1. AlN (wurtzite), Sc content 50% of cation sites, (0001) film, -2% biaxial strain, Al24Sc24N48 SQS cell, homogeneous polarization switching via the h-BN-like structure: r2SCAN+rVV10 (remark: this method missed its lab check; real films switch at far lower fields) ideal coercive field from the steepest point of the switching energy profile, forward 18.2 MV/cm, theoretical intrinsic coercivity from the steepest slope of the polarization-reversal path, backward 17.7 MV/cm
2. polar orthorhombic HfO2 (space group Pca2_1) with 12.5% of the cations replaced by Sc and 12.5% by Ta, zero stress, one Hf24Sc4Ta4O64 SQS supercell, coherent switching, oxygen moving across the cation planes, Pbcm pathway: r2SCAN+rVV10 (remark: this method missed its lab check; real films switch at far lower fields) ideal coercive field from the steepest point of the switching energy profile, forward 18.5 MV/cm, theoretical intrinsic coercivity from the steepest slope of the polarization-reversal path, backward 17.7 MV/cm
3. polar Pca2₁ phase of Hf0.5Zr0.5O2 with 6.25 cat.% Ni and compensating vacancies on 3.12% of O sites, zero stress, single Hf15Zr15Ni2O62 SQS cell, homogeneous polarization switching with polar and spacer layers interchanged: r2SCAN (remark: the same calculation in r2SCAN+rVV10 missed its lab check; real films switch at far lower fields) ideal coercive field from the steepest point of the switching energy profile, forward 10.6 MV/cm, theoretical intrinsic coercivity from the steepest slope of the polarization-reversal path, backward 6.7 MV/cm
4. polar Pca2₁ phase of Hf0.5Zr0.5O2 with 6.25 cat.% Co and compensating vacancies on 3.12% of O sites, fully relaxed, one Hf15Zr15Co2O62 SQS, uniform switching through the tetragonal P4_2/nmc structure: PBEsol (remark: the same calculation in r2SCAN+rVV10 missed its lab check; the tetragonal structure is distorted; real films switch at far lower fields) ideal coercive field from the steepest point of the switching energy profile, forward 12.8 MV/cm, theoretical intrinsic coercivity from the steepest slope of the polarization-reversal path, backward 10.3 MV/cm
5. polar orthorhombic HfO2 (space group Pca2_1) with 3.12% of the cations replaced by La and 3.12% by Nb, fully relaxed, one Hf30LaNbO64 SQS, uniform switching through the tetragonal P4_2/nmc structure: PBEsol (remark: the same calculation in r2SCAN+rVV10 missed its lab check; real films switch at far lower fields) ideal coercive field from the steepest point of the switching energy profile, forward 16.0 MV/cm, theoretical intrinsic coercivity from the steepest slope of the polarization-reversal path, backward 15.4 MV/cm
6. polar orthorhombic (Pca21) HfO2 with Yb on 12.5% of the cation sites and compensating vacancies on 3.12% of the O sites, stress-free, one quasi-random Hf28Yb4O62 cell, uniform polarization reversal through the tetragonal structure: r2SCAN+rVV10 (remark: this method missed its lab check; real films switch at far lower fields) ideal coercive field from the steepest point of the switching energy profile, forward 9.7 MV/cm, theoretical intrinsic coercivity from the steepest slope of the polarization-reversal path, backward 3.5 MV/cm
7. polar Pca2₁ phase of Hf0.5Zr0.5O2 with 6.25 cat.% Gd and compensating vacancies on 1.56% of O sites, Hf15Zr15Gd2O63 SQS (one configuration), (111) film strained biaxially by -2%, collective polarization reversal, o-t-o path: r2SCAN+rVV10 (remark: this method missed its lab check; real films switch at far lower fields) ideal coercive field from the steepest point of the switching energy profile, forward 8.6 MV/cm, theoretical intrinsic coercivity from the steepest slope of the polarization-reversal path, backward 6.9 MV/cm
8. Ca-Hf co-doped wurtzite Al0.67Sc0.33N with 2.08% Ca and 2.08% Hf on the cation sites, zero stress, single Al30Sc16HfCaN48 SQS, homogeneous polarization switching via the nonpolar h-BN-like phase: r2SCAN (remark: the same calculation in r2SCAN+rVV10 missed its lab check; real films switch at far lower fields) ideal coercive field from the steepest point of the switching energy profile, forward 12.7 MV/cm, theoretical intrinsic coercivity from the steepest slope of the polarization-reversal path, backward 12.2 MV/cm
9. Al0.83Sc0.17N (wurtzite), Ga content 33.3% of cation sites, zero stress, single Al24Ga16Sc8N48 SQS, homogeneous polarization switching via the nonpolar h-BN-like phase: r2SCAN+rVV10 (remark: this method missed its lab check; real films switch at far lower fields) ideal coercive field from the steepest point of the switching energy profile, forward 28.2 MV/cm, theoretical intrinsic coercivity from the steepest slope of the polarization-reversal path, backward 28.0 MV/cm
10. polar orthorhombic (Pca21) ZrO2 with Y on 6.25% of the cation sites, compensating vacancies on 1.56% of the O sites and uncompensated vacancies on 1.56% of the O sites, stress-free, one quasi-random Zr30Y2O62 cell, uniform polarization reversal through the tetragonal structure: r2SCAN (remark: the same calculation in r2SCAN+rVV10 missed its lab check; real films switch at far lower fields) ideal coercive field from the steepest point of the switching energy profile, forward 7.3 MV/cm, theoretical intrinsic coercivity from the steepest slope of the polarization-reversal path, backward 5.4 MV/cm
11. polar orthorhombic (Pca21) Hf0.5Zr0.5O2 with Gd on 6.25% of the cation sites, Sc on 6.25% of the cation sites and compensating vacancies on 3.12% of the O sites, stress-free, one quasi-random Hf14Zr14Gd2Sc2O62 cell, uniform polarization reversal with the polar and spacer layers swapping roles: r2SCAN+rVV10 (remark: this method missed its lab check; the polar phase is strongly distorted; real films switch at far lower fields) ideal coercive field from the steepest point of the switching energy profile, forward 6.0 MV/cm, theoretical intrinsic coercivity from the steepest slope of the polarization-reversal path, backward 1.4 MV/cm
12. polar orthorhombic (Pca21) HfO2 with Ce on 12.5% of the cation sites, with the dopants filling adjacent cation planes in turn, normal to the polar phase's a axis, stress-free, Hf28Ce4O64 cell, uniform polarization reversal through the tetragonal structure: r2SCAN+rVV10 (remark: this method missed its lab check; the tetragonal structure is no minimum here, so the path may pass by others; real films switch at far lower fields) ideal coercive field from the steepest point of the switching energy profile, forward 14.4 MV/cm, theoretical intrinsic coercivity from the steepest slope of the polarization-reversal path, backward 14.7 MV/cm
13. GaN (wurtzite), Y content 33.3% of cation sites, (0001) film, +2% biaxial strain, Ga32Y16N48 SQS cell, homogeneous polarization switching via the h-BN-like structure: r2SCAN+rVV10 (remark: this method missed its lab check; real films switch at far lower fields) ideal coercive field from the steepest point of the switching energy profile, forward 23.5 MV/cm, theoretical intrinsic coercivity from the steepest slope of the polarization-reversal path, backward 23.6 MV/cm
14. polar Pca2₁ phase of ZrO2 with 6.25 cat.% Sc and compensating vacancies on 1.56% of O sites, (001) film, +3% biaxial strain, Zr30Sc2O63 SQS cell, homogeneous polarization switching via Pbcm with O crossing the cation planes: PBEsol (remark: the same calculation in r2SCAN+rVV10 missed its lab check; real films switch at far lower fields) ideal coercive field from the steepest point of the switching energy profile, forward 14.5 MV/cm, theoretical intrinsic coercivity from the steepest slope of the polarization-reversal path, backward 14.3 MV/cm
15. Ti-doped polar orthorhombic ZrO2 (Pca2₁) with Ti on 6.25% of cation sites, Zr30Ti2O64 SQS (one configuration), (001) film strained biaxially by 0%, collective polarization reversal, o-t-o path: r2SCAN+rVV10 (remark: this method missed its lab check; real films switch at far lower fields) ideal coercive field from the steepest point of the switching energy profile, forward 7.7 MV/cm, theoretical intrinsic coercivity from the steepest slope of the polarization-reversal path, backward 10.7 MV/cm
16. polar orthorhombic (Pca21) ZrO2 with Gd on 6.25% of the cation sites and compensating vacancies on 1.56% of the O sites, (001) film at +2% biaxial strain, one quasi-random Zr30Gd2O63 cell, uniform polarization reversal with the polar and spacer layers swapping roles: r2SCAN+rVV10 (remark: this method missed its lab check; the path passes a structure below both polar states; real films switch at far lower fields) ideal coercive field from the steepest point of the switching energy profile, forward 19.3 MV/cm, theoretical intrinsic coercivity from the steepest slope of the polarization-reversal path, backward 18.7 MV/cm
17. polar orthorhombic (Pca21) ZrO2 with uncompensated vacancies on 6.25% of the O sites, stress-free, Zr32O60 cell, uniform polarization reversal through the tetragonal structure: LDA (remark: the same calculation in r2SCAN+rVV10 missed its lab check; probably an upper bound; real films switch at far lower fields) ideal coercive field from the steepest point of the switching energy profile, forward 11.9 MV/cm, theoretical intrinsic coercivity from the steepest slope of the polarization-reversal path, backward 11.9 MV/cm
18. polar orthorhombic (Pca21) HfO2 with V on 12.5% of the cation sites and N on 6.25% of the anion sites, fully relaxed, one Hf28V4O60N4 SQS, uniform switching through the tetragonal P4_2/nmc structure: r2SCAN+rVV10 (remark: this method missed its lab check; the tetragonal structure is distorted; real films switch at far lower fields) ideal coercive field from the steepest point of the switching energy profile, forward 39.4 MV/cm, theoretical intrinsic coercivity from the steepest slope of the polarization-reversal path, backward 20.7 MV/cm
19. polar orthorhombic Hf0.5Zr0.5O2 whose cation sites are 3.12% Y and 3.12% Gd, with 1.56% of the O sites vacant to compensate, zero stress, one Hf15Zr15YGdO63 SQS supercell, coherent switching, oxygen moving across the cation planes, Pbcm pathway: r2SCAN (remark: the same calculation in r2SCAN+rVV10 missed its lab check; real films switch at far lower fields) ideal coercive field from the steepest point of the switching energy profile, forward 17.7 MV/cm, theoretical intrinsic coercivity from the steepest slope of the polarization-reversal path, backward 17.0 MV/cm
20. polar o-phase of HfO2 (Pca2_1) with Si substituting 6.25% of the cations and 3.12% of the O sites left vacant without charge compensation, zero stress, one Hf30Si2O62 SQS supercell, coherent switching, oxygen moving across the cation planes, Pbcm pathway: PBEsol (remark: the same calculation in r2SCAN+rVV10 missed its lab check; real films switch at far lower fields) ideal coercive field from the steepest point of the switching energy profile, forward 32.6 MV/cm, theoretical intrinsic coercivity from the steepest slope of the polarization-reversal path, backward 21.0 MV/cm
21. wurtzite GaN with Ca on 12.5% of the cation sites and Zr on 12.5% of the cation sites, stress-free, one quasi-random Ga36Ca6Zr6N48 cell, uniform polarization reversal through the layered hexagonal structure: r2SCAN (remark: the same calculation in r2SCAN+rVV10 missed its lab check; real films switch at far lower fields) ideal coercive field from the steepest point of the switching energy profile, forward 24.8 MV/cm, theoretical intrinsic coercivity from the steepest slope of the polarization-reversal path, backward 25.1 MV/cm
22. Zn-Ti co-doped wurtzite AlN with 4.17% Zn and 4.17% Ti on the cation sites, zero stress, single Al44Zn2Ti2N48 SQS, homogeneous polarization switching via the nonpolar h-BN-like phase: LDA (remark: the same calculation in r2SCAN+rVV10 missed its lab check; real films switch at far lower fields) ideal coercive field from the steepest point of the switching energy profile, forward 25.0 MV/cm, theoretical intrinsic coercivity from the steepest slope of the polarization-reversal path, backward 24.7 MV/cm
23. Ce-doped polar orthorhombic ZrO2 (Pca2₁) with Ce on 9.38% of cation sites, zero stress, one Zr29Ce3O64 SQS supercell, coherent switching, oxygen moving across the cation planes, Pbcm pathway: LDA (remark: the same calculation in r2SCAN+rVV10 missed its lab check; real films switch at far lower fields) ideal coercive field from the steepest point of the switching energy profile, forward 14.0 MV/cm, theoretical intrinsic coercivity from the steepest slope of the polarization-reversal path, backward 13.8 MV/cm
24. AlN (wurtzite), Sc content 37.5% of cation sites, zero stress, single Al30Sc18N48 SQS, homogeneous polarization switching via the nonpolar h-BN-like phase: r2SCAN+rVV10 (remark: this method missed its lab check; probably an upper bound; real films switch at far lower fields) ideal coercive field from the steepest point of the switching energy profile, forward 9.9 MV/cm, theoretical intrinsic coercivity from the steepest slope of the polarization-reversal path, backward 10.0 MV/cm
25. polar orthorhombic Hf0.5Zr0.5O2 (space group Pca2_1) with 12.5% of the cations replaced by La and 12.5% by Nb, fully relaxed, one Hf12Zr12La4Nb4O64 SQS, uniform switching through the tetragonal P4_2/nmc structure: PBEsol (remark: the same calculation in r2SCAN+rVV10 missed its lab check; real films switch at far lower fields) ideal coercive field from the steepest point of the switching energy profile, forward 5.7 MV/cm, theoretical intrinsic coercivity from the steepest slope of the polarization-reversal path, backward 8.7 MV/cm
26. Si-doped polar orthorhombic HfO2 (Pca2₁) with Si on 6.25% of cation sites, (111) film, 0% biaxial strain, Hf30Si2O64 SQS cell, homogeneous polarization switching with polar and spacer layers interchanged: PBEsol (remark: the same calculation in r2SCAN+rVV10 missed its lab check; another path to the same state is lower; real films switch at far lower fields) ideal coercive field from the steepest point of the switching energy profile, forward 9.0 MV/cm, theoretical intrinsic coercivity from the steepest slope of the polarization-reversal path, backward 9.3 MV/cm
27. polar orthorhombic HfO2 whose cation sites are 6.25% Al and 3.12% Si, with 1.56% of the O sites vacant to compensate, zero stress, single Hf29Al2SiO63 SQS cell, homogeneous polarization switching with polar and spacer layers interchanged: r2SCAN (remark: the same calculation in r2SCAN+rVV10 missed its lab check; the saddle didn't fully converge; real films switch at far lower fields) ideal coercive field from the steepest point of the switching energy profile, forward 8.5 MV/cm, theoretical intrinsic coercivity from the steepest slope of the polarization-reversal path, backward 5.4 MV/cm
28. Ge-doped polar orthorhombic Hf0.5Zr0.5O2 (Pca2₁) with Ge on 6.25% of cation sites, Hf15Zr15Ge2O64 SQS (one configuration), (001) film strained biaxially by 0%, collective polarization reversal, o-t-o path: PBEsol (remark: the same calculation in r2SCAN+rVV10 missed its lab check; the tetragonal structure is distorted; real films switch at far lower fields) ideal coercive field from the steepest point of the switching energy profile, forward 8.8 MV/cm, theoretical intrinsic coercivity from the steepest slope of the polarization-reversal path, backward 9.7 MV/cm
29. AlN (wurtzite), Lu content 16.7% of cation sites, (0001) film, -3% biaxial strain, Al40Lu8N48 SQS cell, homogeneous polarization switching via the h-BN-like structure: PBEsol (remark: the same calculation in r2SCAN+rVV10 missed its lab check; real films switch at far lower fields) ideal coercive field from the steepest point of the switching energy profile, forward 43.8 MV/cm, theoretical intrinsic coercivity from the steepest slope of the polarization-reversal path, backward 43.6 MV/cm
30. polar Pca2₁ orthorhombic ZrO2, (001) film, 0% biaxial strain, homogeneous switching via the tetragonal phase: r2SCAN+rVV10 (remark: this method missed its lab check; real films switch at far lower fields) ideal coercive field from the steepest point of the switching energy profile, forward 11.1 MV/cm, theoretical intrinsic coercivity from the steepest slope of the polarization-reversal path, backward 10.9 MV/cm
31. wurtzite ZnO, (0001) film at 0% biaxial strain, uniform polarization reversal through the layered hexagonal structure: LDA (remark: the same calculation in r2SCAN+rVV10 missed its lab check; real films switch at far lower fields) ideal coercive field from the steepest point of the switching energy profile, forward 30.8 MV/cm, theoretical intrinsic coercivity from the steepest slope of the polarization-reversal path, backward 30.7 MV/cm
32. AlN (wurtzite), In content 8.33% of cation sites, zero stress, single Al44In4N48 SQS, homogeneous polarization switching via the nonpolar h-BN-like phase: r2SCAN+rVV10 (remark: this method missed its lab check; real films switch at far lower fields) ideal coercive field from the steepest point of the switching energy profile, forward 33.8 MV/cm, theoretical intrinsic coercivity from the steepest slope of the polarization-reversal path, backward 33.8 MV/cm